According to DFT (PBEsol), BaZnTiSe4 (space group P4/nbm) has an ε_s of 9.2.
At the r2SCAN+D3(BJ)-ATM level, TlGaF6 (space group R-3) shows an ε_s of 7.6.
According to r2SCAN meta-GGA, Ga4 S5 Se3 (space group P1, no. 1) (+1.2% (001) biaxial strain) has an ε_s of 9.4.
At the DFT (PBEsol) level, Ba2 Cd1 H6 (space group P-3m1, no. 164) (in the Ba2MgH6 lattice) (remark: doubtful) shows an ε_s of 17.4.
At the r2SCAN meta-GGA level, Cl6 Na1 V1 (space group R-3, no. 148) (remark: doubtful) shows an ε_s of 9.0.
At the r2SCAN meta-GGA level, antipolar orthorhombic zirconia shows an ε_s of 24.4. When ZrO2 (phase not stated) is measured, the static permittivity is 25 (approximate value).
At the DFT (PBEsol) level, Li2PtH6 (lithium hexahydridoplatinate(IV)) (space group Fm-3m, no. 225) (+3.6% (001) biaxial strain) shows an ε_s of 12.6.
At the DFT (PBEsol) level, Ge3 O9 Si1 Sn1 (space group C2, no. 5) shows an ε_s of 19.4.
According to DFT (PBEsol), Li4 N6 Sn2 Sr3 (space group C2/m, no. 12) has an ε_s of 28.7.
According to r2SCAN meta-GGA, FrInO2 (space group I-42d) (-1% uniaxial strain along [100]) has an ε_s of 12.5.
According to DFT (PBEsol), SrV2O6 (strontium metavanadate) (space group C2/m, no. 12) (under 6 GPa pressure) has an ε_s of 23.5.
At the r2SCAN meta-GGA level, Al1 Cd1 Sb1 Te1 (space group R3m, no. 160) shows an ε_s of 11.4.
At the r2SCAN meta-GGA level, Br1 Cs3 F2 (space group P-3m1, no. 164) (-1.5% (10-10) biaxial strain) shows an ε_s of 7.4.
At the DFT (PBEsol) level, Al2 Bi1 La1 O6 (space group R3, no. 146) ((0001)-plane biaxial strain: +3%, cell clamped out of plane) shows an ε_s of 60.4.
According to r2SCAN meta-GGA, Al4 In1 Sb5 (space group I-4, no. 82) has an ε_s of 12.4.
According to DFT (PBEsol), Cu1 O6 Sc3 (space group P-1, no. 2) (+3% (010) biaxial strain) (remark: doubtful) has an ε_s of 22.6.
According to DFT (PBEsol), Ba2OBrI (space group C2/m) has an ε_s of 7.4.
According to DFT (PBEsol), B1 Na1 S4 Si1 (space group I-4, no. 82) has an ε_s of 7.6.
At the r2SCAN meta-GGA level, Ba2 F1 In1 O3 (space group P4/nmm, no. 129) (+2% (001) biaxial strain) shows an ε_s of 24.7.
According to DFT (PBEsol), Al1 In1 N4 Sc2 (space group R3m, no. 160) has an ε_s of 38.2.
According to r2SCAN meta-GGA, Ca2HgF6 (space group Immm) has an ε_s of 8.3.
At the DFT (PBEsol) level, Ca2V2O7 (calcium pyrovanadate) (space group P-1, no. 2) shows an ε_s of 14.5.
According to DFT (PBEsol), LiCd2GaSe4 (space group I-4) (remark: doubtful) has an ε_s of 10.0.
According to r2SCAN meta-GGA, Mg4 S5 Sr1 (space group C2/m, no. 12) has an ε_s of 18.5.
According to r2SCAN meta-GGA, In3 N7 Sc4 (space group R3m, no. 160) (uniaxial [0001] strain of -1.5%) has an ε_s of 38.9.
According to DFT (PBEsol), LuNbO4 (lutetium niobate) (space group Cmcm, no. 63) has an ε_s of 10.6. As measured, LuNbO4 (C2/c) has a static permittivity of 17.4 (ceramic, microwave frequency (GHz)).
At the DFT (PBEsol) level, Cs2 F5 Ga1 (space group P4/mmm, no. 123) shows an ε_s of 6.6.
According to DFT (PBEsol), HgMoO4 (mercury(II) molybdate) (space group C2/c, no. 15) (uniaxial [100] strain of +2.4%, laterally clamped) has an ε_s of 13.7.
At the DFT-LDA level, Cd1 Mg1 S3 Se1 Zn2 (space group Cm, no. 8) shows an ε_s of 8.8.
At the DFT (PBEsol) level, Ga2 Mg1 Se2 Te2 (space group C2, no. 5) shows an ε_s of 11.1.
At the DFT (PBEsol) level, Li1 Te2 Y1 (space group P-3m1, no. 164) shows an ε_s of 20.3.
According to SG4, delafossite AgAlO2 (space group R-3m) has an ε_s of 10.9.